[HSE06 on r2SCAN geometries] an extra Ni atom in amorphous As2Se3, charge +2, Fermi level at mid-gap, mean over cells' lowest sites (remark: not checked against measurements; a learned potential made the glass; the guest binds to a flaw of the glass in some cells; this method may prefer other sites): solution energy relative to a free nickel atom = -2.91 eV
[PBEsol on r2SCAN geometries] W-atom interstitial in amorphous SiCN:H film material with hydrogen concentration of 39 at.%, charge +3, Fermi level at mid-gap, mean over cells' lowest sites (remark: not checked against measurements; the glass is a bond-switching model; the glass settled further in some cells): heat of solution relative to bulk W = 8.18 eV, solution energy relative to a free tungsten atom = -0.96 eV
[optB86b-vdW on r2SCAN geometries] moly disilicide [I4/mmm], iridium on the molybdenum site (remark: not checked against measurements; may not be converged with the cell's size): solution energy of Ir relative to bulk Ir and bulk Mo = 1.21 eV
[RPBE on r2SCAN geometries] Ta2AlC (tantalum aluminum carbide) [P63/mmc], rhodium interstitial (remark: not checked against measurements): dissolution energy of Rh, referenced to bulk Rh = 0.28 eV